Crystal	Case	Theory	Remark	Energy referenced to the polar Pca21 structure [meV per formula unit]
t-phase Hf0.5Zr0.5O2 (P42/nmc) with 6.25% Eu (cation-site basis) and 1.56% compensating O vacancies (O-site basis)	stress-free, Hf15Zr15Eu2O63 SQS supercell, one configuration	r²SCAN+rVV10	this method missed its lab check	19.0
tetragonal P42/nmc ZrO2 with Mg and Ta substituting 6.25% and 12.5% of the cations, respectively	stress-free, Zr26Ta4Mg2O64 SQS supercell, one configuration	HSE06 on r²SCAN+rVV10 geometries	the same calculation in r2SCAN+rVV10 missed its lab check	26.6
ZrO2 + 12.5 at.% Y + 6.25 at.% W (cation basis), orthorhombic Pbca, antipolar	stress-free, Zr26Y4W2O64 SQS supercell, one configuration	r²SCAN+rVV10	not checked against measurements	-7.2
tetragonal P42/nmc Hf0.5Zr0.5O2 with Y and V substituting 9.38% and 9.38% of the cations, respectively	stress-free, Hf13Zr13Y3V3O64 SQS supercell, one configuration	r²SCAN	the same calculation in r2SCAN+rVV10 missed its lab check; the polar phase is strongly distorted	-23.6
P21/c ZrO2 with 18.8% of the cations replaced by Tm, charge-balanced by O vacancies at 4.69% site concentration	stress-free, Zr26Tm6O61 SQS supercell, one configuration	r²SCAN	not checked against measurements; the polar phase is strongly distorted; the monoclinic phase is strongly distorted	-20.3
tetragonal (P42/nmc) ZrO2:Al,Cl with Al at a cation-site fraction of 3.12% and Cl at an anion-site fraction of 1.56%	stress-free, Zr31AlO63Cl SQS supercell, one configuration	PBEsol	the same calculation in r2SCAN+rVV10 missed its lab check	19.6
Si-doped tetragonal Hf0.25Zr0.75O2 (P42/nmc) with 3.12% of the cation sites substituted	stress-free, Zr24Hf7SiO64 SQS supercell, one configuration	r²SCAN+rVV10	this method missed its lab check	-8.2
P21/c Hf0.5Zr0.5O2 with 12.5% of the cations replaced by Ho, charge-balanced by O vacancies at 3.12% site concentration	stress-free, Hf14Zr14Ho4O62 SQS supercell, one configuration	PBEsol	not checked against measurements	-29.2
tetragonal (P42/nmc) Hf0.5Zr0.5O2 with K on 6.25% of the cation sites and compensating vacancies on 4.69% of the O sites	stress-free, one quasi-random Hf15Zr15K2O61 cell	HSE06 on r²SCAN+rVV10 geometries	the same calculation in r2SCAN+rVV10 missed its lab check; a more distorted form of the stress-free polar phase is lower; the tetragonal cell is distorted, and is tetragonal only on average	-56.8
HfO2 + 6.25 at.% Sc + 3.12 at.% Mo (cation basis), orthorhombic Pbca, antipolar	stress-free, Hf29Sc2MoO64 SQS supercell, one configuration	HSE06 on r²SCAN+rVV10 geometries	not checked against measurements	-8.7
P21/c Hf0.75Zr0.25O2 with 6.25% of the cations replaced by Gd, charge-balanced by O vacancies at 1.56% site concentration	stress-free, Hf23Zr7Gd2O63 SQS supercell, one configuration	r²SCAN	not checked against measurements	-46.5
tetragonal (P42/nmc) HfO2:Sc,H with Sc at a cation-site fraction of 6.25% and H at an anion-site fraction of 3.12%	stress-free, Hf30Sc2O62H2 SQS supercell, one configuration	HSE06 on r²SCAN+rVV10 geometries	the same calculation in r2SCAN+rVV10 missed its lab check	65.9